Crystal & Symmetry & Case & Method & Remark & Result \\
\hline
AgHg₂InSe₄ & #121 & - & PET-MAD-S 1.6 (machine-learned potential) & - & compression modulus 47 GPa \\
BaZn₃Ga & #107 & - & r2SCAN+SOC & - & density of states N(E) averaged over approximately EF ± 0.4 eV 0.519 states/eV per atom \\
CaPt3B & P-6m2 & neutral H interstitial, 30-atom cell, from the pure elements & MACE-MPA-0 (machine-learned potential) & - & energy of formation 0.19 eV \\
RhPd₄Ni₄(110) surface & #139 & t_film = 22.4 Å & DFT-r2SCAN & - & workfunction 4.83 eV \\
Ba₂Pd₆CuP(112̄0) surface & #166 & t_film = 10.2 Å & DFT (LDA) & - & workfunction 3.68 eV \\
Sc₃In₃Ga₂N₈ & #8 & neutral missing indium atom (VIn) (site 2 of 3), 48-atom supercell, referenced to the pure elements & MACE-MPA-0+D3(BJ) (machine-learned potential) & - & energy of formation 2.11 eV \\
La4Ag3Cu & P4/mmm & (110) surface, 5.2 Å film & DFT-r2SCAN & - & workfunction 2.78 eV \\
Ta2Nb4C3N3 & P-3m1 & neutral C interstitial, 48-atom cell, from the pure elements & MACE-MPA-0 (machine-learned potential) & - & energy of formation 3.12 eV \\
AuCu2 & I4/mmm & (110) surface, 8.6 Å film & HISS+SOC & - & density of states N(E) averaged over approximately EF ± 0.2 eV 0.229 states/eV per atom \\
Ag3Cu4 & R-3m & (11-20) surface, 6.8 Å film & r2SCAN+SOC & doubtful: the k-mesh, or the interpolation on it, may be too coarse & density of states N(E) averaged over approximately EF ± 0.2 eV 0.328 states/eV per atom \\
BaNi3Zn2 & P6/mmm & - & r2SCAN+rVV10 & - & density of states N(E) averaged over approximately EF ± 0.4 eV 0.473 states/eV per atom \\
Ba₂PrSbO₆ & #148 & neutral missing praseodymium atom (VPr), 40-atom supercell, referenced to the pure elements & DFT-r2SCAN & - & energy of formation 8.35 eV \\
Cd₄Zn₂S₃Te₃ & #156 & mercury on the cadmium site (HgCd) (site 2 of 4), 1-in-12 replacement & DFT-r2SCAN & - & substitution energy E_sub 1.08 eV \\
Fe₂Pd₆Au & #69 & neutral interstitial hydrogen atom (Hᵢ), 27-atom supercell, referenced to the pure elements & PET-OMat-S (machine-learned potential) & - & energy of formation 0.08 eV \\
Mg₃Hf₃Zr & #176 & neutral interstitial hafnium (Hfᵢ), 28-atom supercell, referenced to the pure elements & DFT-HSE06 & doubtful: it includes the strain energy of another functional's geometry & energy of formation 2.34 eV \\
LaCoGe2 & - & (001) film, about 8 Å thick, with Ni for the outermost Co & DFT-r2SCAN & - & workfunction 3.87 eV \\
Pb₂MgF₆ & #69 & - & DFT-HSE06 & - & theoretical bandgap energy 6.14 eV \\
ordered Si₀.₅Sn₀.₅ & #5 & bismuth on the tin site (BiSn) (site 3 of 5), 1-in-15 replacement & r2SCAN-L & doubtful: it includes the strain energy of another functional's geometry & substitution energy E_sub 0.89 eV \\
Pt5Ni4Cu & P4/mmm & - & MACE-MPA-0 (machine-learned potential) & - & stiffness matrix element C44 105.3 GPa; Poisson's ratio νH in the Hill approximation 0.330; aggregate compressional wave velocity VP 4.492 km/s; vt (polycrystal) 2.261 km/s; θD from elastic constants 317.1 K \\
IrNi₄Zn₅(110) surface & #123 & t_film = 6.2 Å & DFT-r2SCAN & - & theoretical bandgap energy 0.00 eV \\
InGa₃PAs₃ & #25 & neutral arsenic on the indium site (AsIn), 32-atom supercell, referenced to the pure elements & vdW-DF-cx & doubtful: it includes the strain energy of another functional's geometry & energy of formation 1.79 eV \\
Si3GeC4 & Amm2 & - & HSE12 & - & theoretical bandgap energy 3.13 eV \\
Cd₄SeTe₂S & #6 & - & Stillinger-Weber (force field) & - & average volume per atom 29.9 Å³/atom \\
BaRhZn₂(112̄0) surface & #160 & t_film = 8.7 Å & SG4 & - & workfunction 2.92 eV \\
Fe₂Ir(110) surface & #12 & t_film = 5.3 Å & PBEsol+DMFT & - & maximum long-time d-shell magnetic moment in the paramagnetic phase 2.790 μB; maximum short-time (τ = 0) d-shell moment 2.950 μB \\
TaNb₂Ge₆ & #21 & - & PET-OMAD-S (machine-learned potential) & - & arithmetic mean of the Voigt and Reuss shear moduli 103.8 GPa; Hill Young's modulus EH 253.0 GPa; Poisson's ratio νH in the Hill approximation 0.218; aggregate compressional wave velocity VP 5.553 km/s; vt (polycrystal) 3.334 km/s; θD from elastic constants 437.1 K \\
HfBi2Sb & Cmc21 & - & DFT-r2SCAN & - & theoretical bandgap energy 0.00 eV \\
TiRuSi(100) surface & #62 & t_film = 9.0 Å & MS0 & - & theoretical bandgap energy 0.00 eV \\
Rh₅Cu(101) surface & #123 & t_film = 10.4 Å & DFT-HSE06 & doubtful: it includes the strain energy of another functional's geometry & specific surface energy 2.38 J m⁻² \\
BaSi₂ & #212 & neutral interstitial nitrogen atom (Nᵢ), silicon-rich, 24 atoms/cell & r2SCAN+rVV10 & doubtful: it includes the strain energy of another functional's geometry & energy of formation -0.90 eV \\
MnTe₂ & #164 & atomically thin sheet, layer number N = 1 & HSEsol & doubtful: this k-mesh is coarse for a metal & workfunction 4.94 eV \\
TiNi₃Si₄ & #6 & neutral nickel on the titanium site (NiTi), 32-atom supercell, referenced to the pure elements & DFT-PBEsol & - & energy of formation -0.19 eV \\